DFT results

| Compound | Symmetry | Functional | Result |
|---|---|---|---|
| ordered InTe₀.₂₅Se₀.₅S₀.₂₅ | Cm | DFT-LDA | volume 28.4 Å³/atom |
| ordered Ba₀.₅Sr₁.₅BiInS₅ | Cm | r²SCAN | energy of formation -1.48 eV/atom |